Calculated properties

MgCdSn4O6 (Pm), biaxially strained by -1% in the (001) plane / rev-vdW-DF2 / energy relative to the unstrained structure: 0.631 meV per atom / average in-plane stress (σxx + σyy)/2 (tensile > 0): -0.422 GPa
Ca3LaSe4 (Cmmm) / MACE-MPA-0 (machine-learned potential) / lowest Γ-point phonon frequency excluding acoustic modes (imaginary reported as negative): 73.64 cm^-1
HfAl2F8 (C2/m), biaxially strained by -2% in the (010) plane / r²SCAN / average volume per atom: 12.7 Å3/atom
MgZn6S6Se (R3m), at 1.5 GPa / PBEsol / effective mass of electrons: 0.17 m0